Calculated properties

amorphous Ga-Zn mixed oxide with a molar Ga-to-Zn ratio of 2:1, O atom (bonded to 3 Ga; 3.22 Å from the defect) at an O vacancy with one H 3.5 Å away (charge -1; as H on metal; the missing O was bonded to 2 Ga and 1 Zn; the metals nearest to the vacant site are Ga at 1.3 Å, Ga at 1.8 Å, Zn at 2.1 Å, Ga at 3.2 Å and Ga at 3.5 Å); HSE06 on r2SCAN geometries (remark: such values missed their lab check; a learned potential made the glass; metals trap two of the electrons); ¹⁷O quadrupolar coupling constant C_Q 5.42 MHz
a single Re adatom on Si(111), with one F on each top Si atom; r2SCAN+rVV10 (remark: this method missed its lab check on metal adatoms; the adatom is metastable, as it's lower once it enters or rearranges the surface; an idealized termination); ΔE_ads from the free atom (negative = exothermic) -3.805 eV
amorphous In-Zn mixed oxide with a molar In-to-Zn ratio of 2:1, Zn atom (bonded to 4 O; 2.98 Å from the defect) at interstitial H (charge +1; as a hydroxyl; nearest metals Zn at 2.4 Å, Zn at 2.5 Å, In at 2.6 Å, Zn at 2.6 Å and Zn at 3.0 Å); LAK on r2SCAN geometries (remark: such values missed their lab check; a learned potential made the glass; the sign means little, as η is near 1); C_Q(⁶⁷Zn) 18.4 MHz
(001)-oriented polar orthorhombic Hf0.5Zr0.5O2 (space group Pca2_1) between short-circuited titanium-terminated TiN(111) electrodes, 8 cation planes thick, ordered alloy, rock-salt TiN strained to fit the film, single domain, polarization counted from cubic fluorite, with Si in place of all the outermost cations at its top interface, at the bottom electrode; PBEsol with a finer k-mesh on r2SCAN+rVV10 geometries (remark: the same calculation in r2SCAN+rVV10 missed its lab check; an interface reacted; includes any change in the interface's bonding); Φn(P away from electrode) − Φn(P toward electrode) 0.46 eV